Task: estimate the HISS result for an O vacancy in the interfacial region of orthorhombic Hf0.5Zr0.5O2(100) on amorphous Al2O3 (layer: amorphous Al2O3, distance from interface 1: 4.2 Å, bonded atoms: 3 Al) (remark: one site in one model; a metastable level in HSE06; the same calculation in HSE06 missed its lab check).
Answer: E(+1/0) − Ev, orthorhombic Hf0.5Zr0.5O2 4.31 eV

Q: What does PBEsol on r²SCAN+rVV10 geometries give for In/Ta-substituted BaTiO3 in the perovskite structure (1 Ti-site In and 1 Ti-site Ta per 8 f.u.) (lowest-energy config. found, stress = 0, SG Cm, pseudocubic a ≤ b ≤ c) (remark: not checked against measurements)?
A: The mean Ba Born charge Z* parallel to a is 2.78 e, the bb component of the Born effective charge tensor averaged over Ba sites is 2.78 e, the mean cc component of the Born effective charge tensor of Ba is 2.84 e, the mean Ti Born charge Z* parallel to a is 6.03 e, the bb component of the Born effective charge tensor averaged over Ti sites is 6.03 e and the mean cc component of the Born effective charge tensor of Ti is 5.50 e.

Task: estimate the r²SCAN on r²SCAN+rVV10 geometries result for the reaction Ge-Se + CH3OH → Ge-OCH3 + H-Se of one molecule with one Ge-Se bond in amorphous GeSe (at one 2.36 Å bond picked for a low transition state, with the attacked Ge bonded to 4 Se, and the leaving Se to 2 Ge at an angle of 97° to the bond) (remark: barely checked against measurements; a learned potential made the glass; probably about 0.2 eV too low, to judge by coupled cluster on molecules; a higher saddle may lie on the way).
Answer: ΔE‡ (relative to the separated gas molecule and glass) 0.90 eV and transition-state energy above the molecule's lowest state beside the bond 1.29 eV

Q: What does LAK on r²SCAN geometries give for a Ga atom (bonded to 4 O at 1.80 to 1.90 Å) (the lower in coupling of 2 such) in non-crystalline Ga2O3 (pristine, quenched model 8) (remark: such values missed their lab check; a learned potential made the glass; the sign means little, as η is near 1)?
A: The ⁷¹Ga QCC (C_Q) is 18.5 MHz.

Task: estimate the r2SCAN result for La on Hf's site in HfZrO4 [Pc] (net spin 2 μB at charge +1 and 1 μB at charge 0) (remark: the same atoms are lower as another defect).
Answer: generalized coordinate change ΔQ, charge states +1/0 2.85 amu^½ Å and largest atomic displacement between the +1 and 0 charge states 0.20 angstrom

Task: estimate the rev-vdW-DF2 with spin-orbit coupling result for a 6-layer stack of BN in Ab Bc Ab Bc Ca Bc stacking (stacking sequence read from the bottom up, capital letters denote anions) (remark: not checked against measurements).
Answer: share of the CBM partial charge density in layer 5 from the bottom 50 % and share of the CBM partial charge density in layer 6 from the bottom 8 %

Task: estimate the r2SCAN result for an In atom (with a share of the trapped electrons; neighbours O at 2.05, 2.09 and 2.23 Å; nearest metal Ga at 2.62 Å; 2.1 Å from the defect) at an O vacancy holding one H (charge -1; as H on metal; the missing O was bonded to 2 In, 1 Ga and 1 Zn; nearest metals Ga at 2.1 Å, In at 2.1 Å, Zn at 2.5 Å, In at 2.5 Å and In at 3.6 Å) in non-crystalline In–Ga–Zn oxide with [In]:[Ga]:[Zn] = 3:2:1 (remark: such values missed their lab check, which had only other elements; a learned potential made the glass; metals trap two of the electrons, and in HSE06 such forms are almost never as stable as charge +1; includes a lasting rearrangement of the glass).
Answer: ¹¹⁵In nuclear quadrupole coupling constant (C_Q) -414 MHz and EFG tensor asymmetry 0.69

Q: What does ωB97M-V//ωB97X-D3(BJ) give for the reactant complex of the gas-phase ligand exchange ScBr3 + SiF4 → ScBr2F + SiBrF3 (singlet) (remark: not checked against measurements)?
A: The enthalpy minus the summed enthalpies of the isolated reactants, all at 298 K is -51.7 kJ/mol.

Q: What does r²SCAN with semicore states give for an O atom (bonded to 3 In at 2.00 to 2.22 Å) in non-crystalline In2O3 (pristine, quenched model 7) (remark: such values missed their lab check; a learned potential made the glass; the sign means little, as η is near 1)?
A: The electric quadrupole coupling constant C_Q of the O-17 nucleus is 5.05 MHz.

Q: What does HSE06 give for a Si_Hf-Si_Hf pair in zircon-type hafnium orthosilicate (charge -1, spin 1/2, about C1 symmetry, nucleus: Hf with 8 O at 2.06 to 2.31 Å, 3.19 Å from the atom with the most spin) (remark: this charge is never the stable one; the isotropic part lacks core polarization)?
A: The hafnium-177 hyperfine interaction tensor eigenvalue closest to zero is 0.91 MHz, the ¹⁷⁷Hf HFC principal value Aii (second largest in magnitude) is 1.17 MHz and the hafnium-177 hyperfine interaction tensor eigenvalue farthest from zero is 1.52 MHz.

Task: estimate the r²SCAN-D4/SMD//B3LYP-D4 result for the aqueous cleavage of the Zr-O bond of ZrF3-OZr(OH)3 (a cluster model of ZrO2) by OH⁻ (3 further explicit waters, etchant at 1 mol/L, hydrolysis) (remark: this method missed its lab check; includes the metal's uptake of water; the metal may hold too few waters; forms with a further bridge, which can be much lower, were left out).
Answer: ΔG(separated reactants → reactant complex) at 25 °C -155.0 kJ/mol and ΔGTS relative to the free reactants for Zr–O bond scission at 25 °C -97.1 kJ/mol

Q: What does RPBE on r²SCAN+rVV10 geometries give for one Sr atom on free-standing monolayer InSe with one Se vacancy in the upper face (remark: not checked against measurements; a trap on the path costs more to leave; leaving the opening costs more)?
A: The penetration barrier from above, relative to the landing site is 1.01 eV and the penetration barrier from below, relative to the landing site is 1.68 eV.